| Formula | Space group | Case | Functional | Average frequency-normalised phonon broadening at 300 K at the r2SCAN level [%] |
|---|---|---|---|---|
| monoclinic KSrAg$_{2}$Te$_{4}$ (potassium strontium silver telluride) | Cc | temperature: 300 | Boltzmann equation in r2SCAN | 27.4 |
| monoclinic Ag$_{2}$CdGeTe$_{2}$Se$_{2}$ | C2 | temperature: 300 | Boltzmann equation in r2SCAN | 8.3 |